DFT results

rhombohedral Ga₃Sr (space group R3̄m) was studied in r²SCAN, where its resistivity times mean free path, ρλ (in the basal plane) equals 17.80 10⁻¹⁶ Ω m² and its resistivity times mean free path, ρλ (along c) equals 21.28 10⁻¹⁶ Ω m².
Within GGA-PBEsol, tetragonal InZrHf₂C (space group P4/mmm) is found to have a resistivity times mean free path, ρλ (in the basal plane) of 18.90 10⁻¹⁶ Ω m², a resistivity times mean free path, ρλ (along c) of 16.83 10⁻¹⁶ Ω m², a Poisson's ratio (Hill average) of 0.268, a longitudinal speed of sound in a polycrystal of 4.969 km/s, a transverse speed of sound in a polycrystal of 2.796 km/s and an elastic Debye temperature of 352.9 K.
tetragonal Co₂ScBSi (space group I4mm) was studied in GGA-PBEsol, where its resistivity times mean free path, ρλ (in the basal plane) equals 14.18 10⁻¹⁶ Ω m², its resistivity times mean free path, ρλ (along c) equals 7.607 10⁻¹⁶ Ω m², its Poisson's ratio (Hill average) equals 0.240, its longitudinal speed of sound in a polycrystal equals 7.806 km/s, its transverse speed of sound in a polycrystal equals 4.565 km/s and its elastic Debye temperature equals 668.7 K.
Within r²SCAN, hexagonal GaMg (space group P6̄m2) is found to have a resistivity times mean free path, ρλ (in the basal plane) of 7.403 10⁻¹⁶ Ω m² and a resistivity times mean free path, ρλ (along c) of 8.844 10⁻¹⁶ Ω m².
rhombohedral AuTaTiC (space group R3m) was studied in r²SCAN, where its resistivity times mean free path, ρλ (in the basal plane) equals 24.79 10⁻¹⁶ Ω m² and its resistivity times mean free path, ρλ (along c) equals 65.78 10⁻¹⁶ Ω m².
Within r²SCAN, tetragonal ZnHfIn (space group I4mm) is found to have a resistivity times mean free path, ρλ (in the basal plane) of 10.30 10⁻¹⁶ Ω m² and a resistivity times mean free path, ρλ (along c) of 28.76 10⁻¹⁶ Ω m².
Within r²SCAN, InZn2 (space group R-3m) is found to have a resistivity times mean free path, ρλ (in the basal plane) of 8.854 10⁻¹⁶ Ω m² and a resistivity times mean free path, ρλ (along c) of 11.04 10⁻¹⁶ Ω m².
tetragonal AuYP₂ (space group I4̄m2) was studied in SOGGA11, where its resistivity times mean free path, ρλ (in the basal plane) equals 32.16 10⁻¹⁶ Ω m² and its resistivity times mean free path, ρλ (along c) equals 38.27 10⁻¹⁶ Ω m².
Within LDA, TiPtGe (space group P-6m2) is found to have a resistivity times mean free path, ρλ (in the basal plane) of 27.65 10⁻¹⁶ Ω m² and a resistivity times mean free path, ρλ (along c) of 13.15 10⁻¹⁶ Ω m².
tetragonal CuNi₂Ta (space group I4̄m2) (on the lattice of ZrNi2Cu) was studied in GGA-PBEsol, where its resistivity times mean free path, ρλ (in the basal plane) equals 7.630 10⁻¹⁶ Ω m² and its resistivity times mean free path, ρλ (along c) equals 39.07 10⁻¹⁶ Ω m².
Sc2PdAu (space group P4/mmm) was studied in GGA-PBEsol, where its resistivity times mean free path, ρλ (in the basal plane) equals 8.337 10⁻¹⁶ Ω m² and its resistivity times mean free path, ρλ (along c) equals 8.534 10⁻¹⁶ Ω m².
Within GGA-PBEsol, tetragonal Ir₂LaGeSi (space group I4mm) is found to have a resistivity times mean free path, ρλ (in the basal plane) of 25.47 10⁻¹⁶ Ω m², a resistivity times mean free path, ρλ (along c) of 11.15 10⁻¹⁶ Ω m², a Poisson's ratio (Hill average) of 0.240, a longitudinal speed of sound in a polycrystal of 4.953 km/s, a transverse speed of sound in a polycrystal of 2.897 km/s and an elastic Debye temperature of 366.6 K.